Simulation summary

According to scalar-relativistic LDA, a neutral Ca atom interacting with a neutral Ta atom in vacuum (lowest electronic state found, relative to the separated-atom limit) (remark: not checked against measurements; lacks spin-orbit coupling, which matters here) has an E_int at R = 1.6 Å of 8.450 eV, an E_int at R = 1.8 Å of 2.391 eV, an E_int at R = 2 Å of 0.218 eV, an E_int at R = 2.2 Å of -0.876 eV and an E_int at R = 2.4 Å of -1.361 eV. At the scalar-relativistic r²SCAN level, a neutral O atom interacting with a neutral La atom in vacuum (lowest electronic state found, relative to the separated-atom limit) (remark: not checked against measurements; r2SCAN's free La atom has a configuration that isn't the lowest in CCSD(T)) shows an E_int at R = 1.4 Å of -2.167 eV and an E_int at R = 1.5 Å of -5.421 eV. According to scalar-relativistic LDA, a neutral Ag atom interacting with a neutral W atom in vacuum (lowest electronic state found, relative to the separated-atom limit) (remark: not checked against measurements) has an E_int at R = 0.9 Å of 403.6 eV and an E_int at R = 1 Å of 245.8 eV. At the scalar-relativistic Hartree-Fock level, a neutral Rh atom interacting with a neutral Ag atom in vacuum (lowest electronic state found, relative to the separated-atom limit) (remark: not checked against measurements) shows an E_int at R = 1.4 Å of 41.98 eV, an E_int at R = 1.5 Å of 28.32 eV, an E_int at R = 1.6 Å of 19.31 eV, an E_int at R = 1.8 Å of 8.540 eV, an E_int at R = 2 Å of 3.381 eV and an E_int at R = 2.2 Å of 1.072 eV. At the scalar-relativistic r²SCAN level, an isolated pair of neutral N and Ge atoms (lowest electronic state found, relative to the separate atoms) (remark: not checked against measurements) shows an E_int at R = 0.4 Å of 888.1 eV, an E_int at R = 0.45 Å of 626.4 eV, an E_int at R = 0.5 Å of 451.8 eV, an E_int at R = 0.6 Å of 250.5 eV, an E_int at R = 0.7 Å of 148.1 eV and an E_int at R = 0.8 Å of 90.16 eV. According to scalar-relativistic CCSD(T), a neutral N atom interacting with a neutral W atom in vacuum (lowest electronic state found, relative to the separated-atom limit) (remark: not checked against measurements; less sure, as one determinant describes the pair poorly) has an E_int at R = 0.7 Å of 237.9 eV. At the scalar-relativistic PBE0 level, an isolated pair of neutral Nb and Au atoms (lowest electronic state found, relative to the separate atoms) (remark: not checked against measurements) shows an E_int at R = 0.8 Å of 692.9 eV, an E_int at R = 0.9 Å of 416.1 eV, an E_int at R = 1 Å of 254.5 eV, an E_int at R = 1.1 Å of 158.5 eV, an E_int at R = 1.2 Å of 99.90 eV and an E_int at R = 1.3 Å of 63.46 eV. At the scalar-relativistic LDA level, a neutral Xe atom interacting with a neutral Lu atom in vacuum (lowest electronic state found, relative to the separated-atom limit) (remark: not checked against measurements) shows an E_int at R = 2.6 Å of 0.700 eV, an E_int at R = 2.8 Å of 0.245 eV, an E_int at R = 3 Å of 0.028 eV, an E_int at R = 3.25 Å of -0.087 eV, an E_int at R = 3.5 Å of -0.123 eV and an E_int at R = 3.75 Å of -0.125 eV. According to scalar-relativistic CCSD(T), a neutral Rh atom interacting with a neutral Sb atom in vacuum (lowest electronic state found, relative to the separated-atom limit) (remark: not checked against measurements) has an E_int at R = 1.6 Å of 15.45 eV, an E_int at R = 1.8 Å of 3.675 eV, an E_int at R = 2 Å of -0.878 eV and an E_int at R = 2.2 Å of -2.267 eV. According to scalar-relativistic PBE0, a neutral O atom interacting with a neutral Co atom in vacuum (lowest electronic state found, relative to the separated-atom limit) (remark: not checked against measurements) has an E_int at R = 0.125 Å of 10449.9 eV, an E_int at R = 0.15 Å of 7559.1 eV, an E_int at R = 0.2 Å of 4285.7 eV, an E_int at R = 0.25 Å of 2647.7 eV, an E_int at R = 0.3 Å of 1756.7 eV and an E_int at R = 0.35 Å of 1224.7 eV. According to scalar-relativistic Hartree-Fock, a neutral V atom interacting with a neutral Os atom in vacuum (lowest electronic state found, relative to the separated-atom limit) (remark: not checked against measurements; lacks spin-orbit coupling, which matters here) has an E_int at R = 1.6 Å of 8.065 eV and an E_int at R = 1.8 Å of 3.831 eV. According to scalar-relativistic ωB97M-V, a neutral C atom interacting with a neutral F atom in vacuum (lowest electronic state found, relative to the separated-atom limit) (remark: not checked against measurements) has an E_int at R = 0.05 Å of 11172.6 eV, an E_int at R = 0.07 Å of 7154.7 eV, an E_int at R = 0.1 Å of 4289.1 eV, an E_int at R = 0.125 Å of 3019.3 eV, an E_int at R = 0.15 Å of 2215.7 eV and an E_int at R = 0.2 Å of 1303.4 eV. At the scalar-relativistic LDA level, an isolated pair of neutral Ni and Rh atoms (lowest electronic state found, relative to the separate atoms) (remark: not checked against measurements) shows an E_int at R = 0.3 Å of 8010.0 eV, an E_int at R = 0.35 Å of 5378.0 eV, an E_int at R = 0.4 Å of 3722.8 eV, an E_int at R = 0.45 Å of 2660.4 eV, an E_int at R = 0.5 Å of 1952.5 eV and an E_int at R = 0.6 Å of 1024.8 eV. At the scalar-relativistic MP2 level, a neutral Y atom interacting with a neutral Hg atom in vacuum (lowest electronic state found, relative to the separated-atom limit) (remark: not checked against measurements; less sure, as one determinant describes the pair poorly) shows an E_int at R = 2.2 Å of 2.757 eV and an E_int at R = 2.6 Å of 0.507 eV. At the scalar-relativistic MP2 level, a neutral Ca atom interacting with a neutral Ga atom in vacuum (lowest electronic state found, relative to the separated-atom limit) (remark: not checked against measurements) shows an E_int at R = 1.1 Å of 66.10 eV, an E_int at R = 1.2 Å of 44.60 eV, an E_int at R = 1.3 Å of 30.57 eV, an E_int at R = 1.4 Å of 21.38 eV, an E_int at R = 1.5 Å of 15.28 eV and an E_int at R = 1.6 Å of 11.09 eV. At the scalar-relativistic Hartree-Fock level, an isolated pair of neutral N and Bi atoms (lowest electronic state found, relative to the separate atoms) (remark: not checked against measurements; lacks spin-orbit coupling, which matters here) shows an E_int at R = 0.8 Å of 198.4 eV, an E_int at R = 0.9 Å of 126.2 eV, an E_int at R = 1 Å of 82.21 eV, an E_int at R = 1.1 Å of 53.35 eV, an E_int at R = 1.2 Å of 33.61 eV and an E_int at R = 1.3 Å of 20.70 eV. At the scalar-relativistic r²SCAN level, a neutral Ne atom interacting with a neutral Ba atom in vacuum (lowest electronic state found, relative to the separated-atom limit) (remark: not checked against measurements) shows an E_int at R = 0.2 Å of 9816.3 eV, an E_int at R = 0.25 Å of 6044.5 eV, an E_int at R = 0.3 Å of 4013.0 eV, an E_int at R = 0.4 Å of 1979.1 eV, an E_int at R = 0.45 Å of 1428.9 eV and an E_int at R = 0.5 Å of 1056.8 eV. At the scalar-relativistic CCSD(T) level, a neutral Ne atom interacting with a neutral Nb atom in vacuum (lowest electronic state found, relative to the separated-atom limit) (remark: not checked against measurements) shows an E_int at R = 2.2 Å of 0.346 eV, an E_int at R = 2.4 Å of 0.168 eV and an E_int at R = 2.6 Å of 0.096 eV. According to scalar-relativistic ωB97M-V, a neutral Ni atom interacting with a neutral Sn atom in vacuum (lowest electronic state found, relative to the separated-atom limit) (remark: not checked against measurements) has an E_int at R = 1.3 Å of 38.77 eV, an E_int at R = 1.4 Å of 24.35 eV, an E_int at R = 1.5 Å of 14.90 eV, an E_int at R = 1.6 Å of 8.588 eV, an E_int at R = 1.8 Å of 1.972 eV and an E_int at R = 2 Å of -0.563 eV. According to scalar-relativistic MP2, an isolated pair of neutral V and Sr atoms (lowest electronic state found, relative to the separate atoms) (remark: not checked against measurements) has an E_int at R = 0.35 Å of 4147.2 eV, an E_int at R = 0.4 Å of 2839.8 eV, an E_int at R = 0.45 Å of 2017.2 eV, an E_int at R = 0.5 Å of 1483.2 eV, an E_int at R = 0.6 Å of 854.4 eV and an E_int at R = 0.7 Å of 514.4 eV. At the scalar-relativistic CCSD(T) level, a neutral O atom interacting with a neutral Fe atom in vacuum (lowest electronic state found, relative to the separated-atom limit) (remark: not checked against measurements) shows an E_int at R = 0.4 Å of 848.8 eV, an E_int at R = 0.45 Å of 599.9 eV, an E_int at R = 0.5 Å of 419.8 eV, an E_int at R = 0.6 Å of 212.2 eV, an E_int at R = 0.7 Å of 112.5 eV and an E_int at R = 0.8 Å of 62.39 eV. At the scalar-relativistic LDA level, a neutral S atom interacting with a neutral Bi atom in vacuum (lowest electronic state found, relative to the separated-atom limit) (remark: not checked against measurements; lacks spin-orbit coupling, which matters here) shows an E_int at R = 1 Å of 161.1 eV, an E_int at R = 1.1 Å of 106.2 eV, an E_int at R = 1.2 Å of 70.42 eV, an E_int at R = 1.3 Å of 46.16 eV, an E_int at R = 1.4 Å of 29.39 eV and an E_int at R = 1.5 Å of 17.73 eV. At the scalar-relativistic CCSD(T) level, a neutral Li atom interacting with a neutral Ga atom in vacuum (lowest electronic state found, relative to the separated-atom limit) (remark: not checked against measurements) shows an E_int at R = 0.7 Å of 75.96 eV, an E_int at R = 0.8 Å of 46.76 eV, an E_int at R = 0.9 Å of 29.98 eV, an E_int at R = 1 Å of 20.00 eV, an E_int at R = 1.1 Å of 13.77 eV and an E_int at R = 1.2 Å of 9.670 eV. According to scalar-relativistic CCSD(T), a neutral F atom interacting with a neutral Rb atom in vacuum (lowest electronic state found, relative to the separated-atom limit) (remark: not checked against measurements) has an E_int at R = 0.15 Å of 11003.1 eV, an E_int at R = 0.2 Å of 6430.8 eV, an E_int at R = 0.25 Å of 4102.1 eV, an E_int at R = 0.3 Å of 2700.2 eV, an E_int at R = 0.35 Å of 1838.0 eV and an E_int at R = 0.4 Å of 1293.1 eV.